First-principles data

Compound & Space group & System & Theory & Vacuum work function [eV] \\
\hline
cubic HfIrSn & F-43m, no. 216 & (110) surface, 11.1 Å thick layer & DFT (r2SCAN) & 4.13 \\
hexagonal HfMo2N3 & P6322, no. 182 & (10-10) surface, 4.3 Å thick layer & DFT (r2SCAN) & 3.42 \\
orthorhombic AgCa2N & Cmcm, no. 63 & (001) surface, 7.3 Å thick layer & HSE12+SOC & 2.47 \\
CaIrSn & P4/nmm & (100) surface, 8.8 Å film & TASK & 3.00 \\
TaSnS4 & P21/m & sheet, 2 layers & HSE06+D3(BJ) & 5.74 \\
PtSc2Sn & - & slab model of the (110) surface, around 9 Å in thickness, indices relative to the ordered structure's axes, outermost Sc exchanged for Y & MS-B86bl & 3.13 \\
monoclinic CoPtSe4 & P2/m, no. 10 & 2D slab, 3-layer-thick film & optPBE-vdW & 5.69 \\
tetragonal GeMnSc & P4/nmm, no. 129 & (001) surface, 6.7 Å thick layer & PBEsol+SOC & 3.16 \\